First-principles data

NiSi2 in C2/m by PET-OMat-S (machine-learned potential) -> ΔH_f -0.24 eV per atom [expt.: NiSi2 (CaF2 type, Fm-3m): formation enthalpy = -20.7 kcal/mol]
C₈O₄S₂ in #29 by HSE06+D3(BJ) (remark: doubtful: it includes the strain energy of another functional's geometry) -> ΔH_f -0.08 eV per atom
BaYPb in #139 by PET-MAD-S 1.6 (machine-learned potential) -> ΔH_f -0.68 eV per atom
In₅Ga₃Se₈ in #6 by SCAN (remark: doubtful: it includes the strain energy of another functional's geometry) -> ΔH_f -0.55 eV per atom
AuZn in #11 by LDA (remark: doubtful: it includes the strain energy of another functional's geometry) -> ΔH_f -0.20 eV per atom [expt.: AuZn (Pm-3m): formation enthalpy = -46.1 kJ/mol (298 K)]
DyCu2Pb in Fm-3m by PBEsol -> ΔH_f -0.20 eV per atom
Cr₁₁Si₅ in #221 by PBEsol (remark: doubtful) -> ΔH_f -0.17 eV per atom
InB₆N₄Sb₃ in #44 by r2SCAN -> ΔH_f 0.56 eV per atom